Computed values

| crystal | space group | system | theory | remark | substitution energy [eV] |
|---|---|---|---|---|---|
| Mg3SnY4 | #166 | Pb at the Mg position (PbMg) (next to 3 Mg, 3 Sn and 8 Y), site fraction 1/12 | OFR2 | doubtful: it includes the strain energy of another functional's geometry | -1.07 |
| Ge2SiSn | #26 | Nb at the Sn position (NbSn) (site 2 of 2), site fraction 1/8 | r2SCAN | - | 1.96 |
| Sr3Cu9Al2 | C2/m | Ni substituting for Cu (4-fold site), 1 in 18 | PET-OMat-S (machine-learned potential) | - | 0.01 |
| Co2Ge2NbV | #6 | Fe at the Co position (Fe_Co) (site 1 of 8), site fraction 1/16 | MACE-MPA-0+D3(BJ) (machine-learned potential) | - | 0.15 |
| Al3AsP2 | #36 | Cd at the Al position (CdAl) (site 2 of 3), site fraction 1/36 | PET-MAD-S 1.6 (machine-learned potential) | - | 1.59 |
| As3BGaIn | #44 | C at the As position (CAs) (next to 2 B), site fraction 1/15 | HSE06 | doubtful: it includes the strain energy of another functional's geometry | 2.39 |
| chalcopyrite-type GeP2Zn | - | Si at the Zn position (SiZn), site fraction 1/8 | LDA | doubtful: it includes the strain energy of another functional's geometry | 1.62 |
| BaLa2ZnS5 | I4/mcm | Y substituting for La, 1 in 8 | r2SCAN | - | 0.56 |
| BaRhF6 | R-3m | O substituting for F, 1 in 18 | PBEsol | - | 1.82 |
| Cu2HfSe3 | #2 | I at the Se position (ISe) (next to 3 Cu and 3 Hf), site fraction 1/12 | LDA | doubtful: it includes the strain energy of another functional's geometry | 1.24 |
| AgAuS2 | P-1 | Zn substituting for Ag, 1 in 9 | HSE06 | doubtful: it includes the strain energy of another functional's geometry | -0.20 |
| L12 Fe3Ga | Pm-3m | Au substituting for Fe, 1 in 24 | MACE-MPA-0 (machine-learned potential) | - | 0.66 |
| HfAs | R3m | Ta substituting for Hf (site 2 of 2), 1 in 14 | PBEsol | - | 1.52 |
| Al5PdZr | #123 | Ni at the Al position (NiAl) (11-fold site), site fraction 1/20 | r2SCAN | - | -0.45 |
| PdTa | #129 | In at the Pd position (InPd), site fraction 1/16 | HSE06 | - | 1.51 |
| Ag2Ga2SeTe3 | #5 | Sb at the Te position (SbTe) (site 2 of 2), site fraction 1/12 | PBEsol | doubtful | 1.01 |
| CuGaBr4 | I-4 | Te substituting for Br, 1 in 20 | r2SCAN+rVV10 | doubtful: it includes the strain energy of another functional's geometry | 1.82 |
| CuAu-ordered AlCuSe2 | - | Ni at the Cu position (NiCu), site fraction 1/8 | HSE06+D3(BJ) | doubtful: it includes the strain energy of another functional's geometry | -0.17 |
| orthorhombic CuO2Sr | - | Sb at the Cu position (SbCu), site fraction 1/8 | HSE06 | doubtful: it includes the strain energy of another functional's geometry | -0.57 |
| FeGaGe | #70 | Al at the Ge position (AlGe), site fraction 1/12 | r2SCAN | doubtful | -0.54 |
| S2Sn | #166 | Hf at the Sn position (HfSn) (site 2 of 2), site fraction 1/12 | MS0 | doubtful: it includes the strain energy of another functional's geometry | -3.19 |
| Ba2HgO2Br2 | C2/m | S substituting for Br, 1 in 8 | PBEsol | - | 2.73 |
| Chevrel-type CdMo6S8 | - | O at the S position (OS) (next to 1 Cd and 3 Mo), site fraction 1/16 | HSE06 | - | -0.62 |
| ClGa4La3 | #140 | S at the Cl position (SCl), site fraction 1/4 | r2SCAN | - | -0.72 |